Computed values

- complex of O_Se and an adjacent in-plane V_Se in a free-standing 2H-phase WSe2 monolayer: r2SCAN+rVV10 (remark: a lower bound, as the guest's own compounds aren't counted; not checked against measurements) E_form of the neutral defect, W-rich, O reference: O2 gas -0.50 eV, E_form of the neutral defect, Se-rich, O reference: O2 gas 1.12 eV
- substitutional Co on the W site in freestanding 2H-WS2 monolayer: rev-vdW-DF2 (remark: not checked against measurements) formation enthalpy of the neutral defect with respect to hcp Co and bcc W 3.94 eV
- Mo adatom on a freestanding 2H-MoS2 monolayer: r2SCAN+rVV10 (remark: the same atoms are lower as another defect; not checked against measurements) neutral defect formation energy referenced to bcc Mo 4.80 eV, formation energy of the neutral defect under Mo-rich conditions 4.80 eV, formation energy of the neutral defect under S-rich conditions 7.57 eV
- vanadium substituting for Mo next to a vacancy of Se in an isolated, free-standing 2H-MoSe2 monolayer: rev-vdW-DF2 (remark: not checked against measurements) formation energy when neutral (from bcc V, bcc Mo and solid Se) 2.74 eV